DFT results

| Compound | Space group | System | Functional | Remark | Mean defect scattering rate of 2 THz phonons [ns⁻¹] | Mean defect scattering rate of 3 THz phonons [ns⁻¹] | Mean defect scattering rate of 4 THz phonons [ns⁻¹] | Mean defect scattering rate of 6 THz phonons [ns⁻¹] | Mean defect scattering rate of 8 THz phonons [ns⁻¹] | Mean defect scattering rate of 12 THz phonons [ns⁻¹] |
|---|---|---|---|---|---|---|---|---|---|---|
| 4H-SiC | P63mc | Ga on Si's site, 4H polytype, hexagonal (h) Si site, charge -1, no free-carrier scattering, 1e20 defects/cm³ | r2SCAN + T-matrix and Boltzmann transport | this method missed its lab check on dopants that give free carriers; the defect's scattering is probably a little low | 0.21 | 1.6 | 9.5 | 310 | 85 | 69 |